Simulation summary

compound  symmetry  system  method  remark  highest zone-center phonon [cm⁻¹]
Al2S3  #167  (0001) plane strained biaxially by +3%  PBE  without LO-TO splitting  374